DFT results

compound; symmetry; system; theory; result
3R-molybdenum diselenide; R3m; +1.5% uniaxial strain along [11-20], other dimensions held; r2SCAN+D3(BJ); lowest Γ-point phonon frequency excluding acoustic modes (imaginary reported as negative) 168.9 cm⁻¹
TiNiGe; Pnma; +2% uniaxial strain along [010]; GGA-PBEsol; lowest Γ-point phonon frequency excluding acoustic modes (imaginary reported as negative) 106.4 cm⁻¹
W2RuN; P-6m2; -; HSEsol; lowest Γ-point phonon frequency excluding acoustic modes (imaginary reported as negative) 107.7 cm⁻¹
SrAg3Ga; I4mm; -; PET-OMat-S (machine-learned potential); lowest Γ-point phonon frequency excluding acoustic modes (imaginary reported as negative) 19.72 cm⁻¹
CsKAg2O4; C2; -3% biaxial strain in the (001) plane, other dimensions held; GGA-PBEsol; "lowest Γ-point phonon frequency excluding acoustic modes (imaginary reported as negative) 59.07 cm⁻¹; one-third of the trace of the high-frequency dielectric tensor 4.039; static refractive index n(0) averaged over directions 2.010"
HfNi5; Cmmm; -1.5% biaxial strain in the (100) plane; GGA-PBEsol; lowest Γ-point phonon frequency excluding acoustic modes (imaginary reported as negative) 124.3 cm⁻¹
OsGaTl; I4mm; -; PET-OMat-S (machine-learned potential); lowest Γ-point phonon frequency excluding acoustic modes (imaginary reported as negative) 54.78 cm⁻¹
Ge2BiGaSe5; Cm; -; PET-OMat-S (machine-learned potential); lowest Γ-point phonon frequency excluding acoustic modes (imaginary reported as negative) -120.5 cm⁻¹
YNiSb; P63/mmc; -; HSE; lowest Γ-point phonon frequency excluding acoustic modes (imaginary reported as negative) -62.35 cm⁻¹
Hf2PdSb3; P-4m2; -; MACE-MPA-0 (machine-learned potential); lowest Γ-point phonon frequency excluding acoustic modes (imaginary reported as negative) 33.19 cm⁻¹
Cu3Ti; Fm-3m; -; PET-OMat-S (machine-learned potential); lowest Γ-point phonon frequency excluding acoustic modes (imaginary reported as negative) 149.6 cm⁻¹
ZrPt3S8; P-3m1; on the lattice of Hf3ZrS8; r2SCAN+D3(BJ); lowest Γ-point phonon frequency excluding acoustic modes (imaginary reported as negative) -94.88 cm⁻¹